Computed values

H transfer to the surface (Si<sub>3</sub>H<sub>8</sub>* → SiH<sub>3</sub>SiHSiH<sub>3</sub>* + H*) on the Si-terminated TaSi<sub>2</sub>(10-12) slab with a preadsorbed Br layer of 7.9 atoms nm⁻², 1.53 nm² cell
functional: RPBE//rev-vdW-DF2
remark: not checked against measurements; the surface itself rearranges; an adsorbed state may be short-lived; it may split as it lands; the layer has a lower arrangement that the search missed; may include a further rebuilding of the surface
ΔE<sub>r</sub> (each adsorbed species calculated separately): 1.47 eV

the reaction iPr-dad* → CH3CH(CH3)NCHCH* + CH3CH(CH3)N* on Al-terminated NiAl(100), iPr-dad: 1,4-diisopropyl-1,4-diazabutadiene
functional: rev-vdW-DF2
remark: not checked against measurements
ΔE<sub>r</sub> (each adsorbed species calculated separately): -0.74 eV

scission of surface-bound CC(O)O into surface-bound CO<sub>2</sub> and a carbon adatom on Pt(111)
functional: rev-vdW-DF2
remark: not checked against measurements
ΔE<sub>r</sub> (each adsorbed species calculated separately): -0.65 eV

AlCl<sub>3</sub>* dissociation to AlCl<sub>2</sub>* + Cl* on AlCl/Ir(111) with 4.8 AlCl species/nm², 1.03 nm² cell
functional: optB88-vdW//rev-vdW-DF2
remark: this method puts whole depositions too far uphill; an adsorbed state may be short-lived
ΔE<sub>r</sub> (each adsorbed species calculated separately): 0.16 eV

the reaction Al(C2H5)3Cl* → Al(C2H5)2Cl* + C2H5* on Al-terminated Ni2Al3(10-11)
functional: r2SCAN+rVV10//rev-vdW-DF2
remark: this method puts whole depositions too far uphill
ΔE<sub>r</sub> (each adsorbed species calculated separately): -0.68 eV

H-terminated Ge(111), reaction H* + H* → H2(g) (recombinative desorption) at two neighbouring top atoms (Ge-H and Sn-H), 1.25 nm² cell
functional: RPBE//r2SCAN+rVV10
remark: not checked against measurements
ΔE to the non-interacting products (reaction energy): 0.63 eV
ΔE<sub>rxn</sub> (adsorbed products, before desorption): 0.67 eV
desorption energy E<sub>des</sub> (gaseous product): -0.04 eV

reaction Si3H8* → SiH3SiH2SiH2* + H* on Si-terminated tetragonal MoSi2(112) precovered with 3.6 (Cp) per nm², 1.65 nm² cell
functional: rev-vdW-DF2
remark: not checked against measurements; the layer rearranges into a higher form than its reference, and a lower one may exist; the search may have missed a lower arrangement of the layer
ΔE<sub>r</sub> (each adsorbed species calculated separately): -0.04 eV

reaction Rh(acac)(cod)* → Rh(cyclo[CCH2CH2CHCHCH2CH2CH])(acac)* + H* on Rh(211), acac: acetylacetonate, cod: 1,5-cyclooctadiene
functional: r2SCAN+rVV10//rev-vdW-DF2
remark: this method puts whole depositions too far uphill; an adsorbate's ring lies on the surface, and has nearly left its metal; the slab's lower magnetic state isn't used
ΔE<sub>r</sub> (each adsorbed species calculated separately): -0.45 eV

CH<sub>3</sub>OH* → CH<sub>2</sub>OH* + H* on Mo(321) already carrying 6.3 × 10¹⁴ Br adatoms/cm², 1.11 nm² cell
functional: optB88-vdW//rev-vdW-DF2
remark: not checked against measurements; the layer rearranges into a higher form than its reference, and a lower one may exist
ΔE<sub>r</sub> (each adsorbed species calculated separately): 0.18 eV

CaMgSi<sub>2</sub>O<sub>6</sub> in non-crystalline form, reaction Ca-O + NH3 → Ca-NH2 + H-O of one molecule with one Ca-O bond, at one 2.36 Å bond picked as typical, with the attacked Ca bonded to 6 O, and the leaving O to 1 Si, 1 Mg and 1 Ca at angles of 104° and 129° to the bond
functional: PBE0-D3(BJ) on r2SCAN+rVV10 geometries
remark: the same calculation in r2SCAN+rVV10 missed its lab check on reaction energies; a learned potential made the glass; other bonds change too; the search is unsure in glasses with a metal; the attacked bond doesn't fully break
reaction energy relative to the gas-phase molecule and the pristine glass (negative = exothermic): 1.72 eV

amorphous Na2Si2O5, reaction Na-O + HF → Na-F + H-O of one molecule with one Na-O bond, mean over 3 typical bonds
functional: PBE0-D3(BJ) on r2SCAN+rVV10 geometries
remark: the same calculation in r2SCAN+rVV10 missed its lab check on reaction energies; a learned potential made the glass; the search is unsure in glasses with a metal; many such bonds gave no path; at some sites the attacked bond doesn't fully break
reaction energy relative to the gas-phase molecule and the pristine glass (negative = exothermic): -0.83 eV

hydrogen-terminated germanium (111) with one Ge-H bond per top-layer atom, etch step (*Ge)3GeH + F(g) → (*Ge)3Ge• + HF(g) (F• taking H), 1.25 nm² cell
functional: HSE06-D3(BJ)//r2SCAN+rVV10
remark: not checked against measurements
ΔE<sub>rxn</sub> with reactants and products at infinite separation: -2.78 eV

reaction Ni(PF3)* → Ni* + PF3* on Ni-terminated δ-Ni2Si(100) (axes b < a < c) precovered with 8.6 SiCl per nm², 1.05 nm² cell
functional: r2SCAN+rVV10//rev-vdW-DF2
remark: this method puts whole depositions too far uphill; the layer rearranges into a higher form than its reference, and a lower one may exist; the layer rearranges into a lower form than its reference; the layer has a lower arrangement that the search missed
ΔE<sub>r</sub> (each adsorbed species calculated separately): -0.36 eV

reaction SiH<sub>4</sub>* → SiH<sub>3</sub>* + H* on Si-terminated NbSi<sub>2</sub>(10-12) precovered with 3.9 N(CH<sub>3</sub>)<sub>2</sub> per nm², 1.53 nm² cell
functional: optB88-vdW//rev-vdW-DF2
remark: not checked against measurements; the layer rearranges into a higher form than its reference, and a lower one may exist; it may split as it lands
ΔE<sub>r</sub> (each adsorbed species calculated separately): -0.63 eV

CH<sub>3</sub>OH(ads) → CH<sub>2</sub>OH(ads) + H(ads) on Ru(10-15) with 2.2 nm⁻² of preadsorbed trimethylenemethane, 1.35 nm² cell, tmm: trimethylenemethane
functional: r2SCAN+rVV10//rev-vdW-DF2
remark: not checked against measurements; the layer rearranges into a lower form than its reference; the layer has a lower arrangement that the search missed; the search may have missed a lower arrangement of the layer
ΔE<sub>r</sub> (each adsorbed species calculated separately): -0.36 eV

hydroxylated wurtzite ZnO(0001) with 5.6×10¹⁴ cm⁻² bridging OH groups, reaction OH* + H2S → SH* + H2O (surface group's replacement), 1.08 nm² cell
functional: RPBE//r2SCAN+rVV10
remark: not checked against measurements; other bonds change too; the polar slab has an unscreened field; the product isn't quite the equation's
energy of the separated products relative to the separated reactants: -0.87 eV
desorption energy E<sub>des</sub> (gaseous product): 0.39 eV

Si(100)-(2×1), with one H on each dimer atom, reaction Si-H* + InCl3 → Si-InCl2* + HCl (ligand exchange on a hydrogen-ended surface), 1.18 nm² cell
functional: HSE06-D3(BJ)//r2SCAN+rVV10
remark: not checked against measurements; other bonds change too
reaction energy with reactants and products at infinite separation: -0.23 eV
reaction energy from isolated reactants to adsorbed products (before desorption): -0.65 eV
desorption energy of the gaseous byproduct: 0.42 eV

amorphous Si<sub>3</sub>N<sub>4</sub> with 4.3 × 10¹⁴ F/cm² and 4.3 × 10¹⁴ NH/cm², etch step (*N)2(*NH)SiF + HF(g) + HF(g) → (*N)2SiF2···*NH2 + HF(g) (HF adding across the Si-N back bond (to *NH), with a second HF as the proton's relay), at the Si that starts bonded to F at 1.59, N at 1.69, N at 1.80 and N at 1.84 Å, 1.16 nm² cell
functional: HSE06-D3(BJ)//r2SCAN+rVV10
remark: not checked against measurements; its edge-sharing tetrahedra may be unusually reactive; one patch of a glass that a learned potential made; one site of one small amorphous model; other bonds change too; the surface is metastable, as it has a lower form
ΔE<sub>rxn</sub> with reactants and products at infinite separation: -2.69 eV

the reaction AlH3(N(CH3)3)* → AlH3* + N(CH3)3* on Al-terminated D023-ZrAl3(110)
functional: optB88-vdW//rev-vdW-DF2
remark: this method puts whole depositions too far uphill
ΔE<sub>r</sub> (each adsorbed species calculated separately): -0.23 eV

bare GaN(10-10), reaction ZnEt2 → ZnEt* + Et* (dissociative adsorption), 0.99 nm² cell
functional: HSE06-D3(BJ)//r2SCAN+rVV10
remark: not checked against measurements
energy change on forming the product from the separated reactants: -2.88 eV
reaction energy from separated reactants to product at the most stable site found: -2.96 eV

the reaction CH2CCH* → CHCCH* + H* on N/Ti-terminated TiN(100)
functional: RPBE//rev-vdW-DF2
remark: not checked against measurements
ΔE<sub>r</sub> (each adsorbed species calculated separately): 1.33 eV

CH<sub>3</sub>CH(CH<sub>3</sub>)NCHCH* → CH<sub>3</sub>CH(CH<sub>2</sub>)NCHCH* + H* on the Ni/Si-terminated NiSi(010) surface (lattice parameters b < a < c)
functional: r2SCAN+rVV10//rev-vdW-DF2
remark: not checked against measurements
ΔE<sub>r</sub> (each adsorbed species calculated separately): -0.74 eV

the reaction MoP(PF3)3* → MoP(PF3)2* + PF3* on Mo/N-terminated β-Mo2N(001)
functional: RPBE//rev-vdW-DF2
remark: this method puts whole depositions too far uphill
ΔE<sub>r</sub> (each adsorbed species calculated separately): 0.54 eV

the reaction Si3H8* → SiH3SiHSiH3* + H* on Si-terminated CoSi2(111) precovered with 1.3 iPr-amd per nm², 1.49 nm² cell, iPr-amd: N,N'-diisopropylacetamidinate
functional: r2SCAN+rVV10//rev-vdW-DF2
remark: not checked against measurements; an adsorbed state may be short-lived
ΔE<sub>r</sub> (each adsorbed species calculated separately): -1.22 eV